DFT results

Crystal  Space group  System  Theory  Remark  Isotropic hyperfine coupling constant of ¹⁷⁷Hf [MHz]  ¹⁷⁷Hf anisotropic hyperfine parameter b (A∥ = a + 2b) [MHz]
monoclinic HfO2  P2_1/c, no. 14  substitutional W on the Hf site neighboring substitutional Sr on the Hf site, charge +1, spin 1/2, about C1 symmetry, nucleus: Hf with 7 O at 2.01 to 2.49 Å, 2.03 Å from the atom with the most spin  DD-PBE0 on HSE06 geometries  this charge is never the stable one; the isotropic part lacks core polarization  -22.4  -0.88